Simulation summary

HISS predicts that a (110) film of TiPt (about 8 Å thick, with Pd for the outermost Pt) has a work function of 4.13 eV.
r2SCAN predicts that the (112̄0) facet of LaHg₂ in P6/mmm (5.0 Å film) has a work function of 3.65 eV.
r2SCAN+D4+SOC predicts that the (110) surface of In2SbSe in P4/mmm (5.9 Å film) (remark: doubtful) has a work function of 4.76 eV.
HSE06 gives a (110) film of Hf3RuPd2 (about 9 Å thick, with Pt for the outermost Pd) a work function of 4.05 eV.
HSE06 gives the (101) facet of TaNbC₂ in I4₁/amd (8.0 Å film) a work function of 3.53 eV.
LDA predicts that the (100) facet of BaPdAlSi₂ in I4̄m2 (4.3 Å film) has a work function of 3.00 eV.
r2SCAN predicts that the (100) surface of SrScHfPt2 in I-4m2 (4.5 Å film) has a work function of 3.00 eV.
HSE06 predicts that the (001) facet of Pd₇Cu₄In in P1̄ (6.6 Å film) has a work function of 4.84 eV.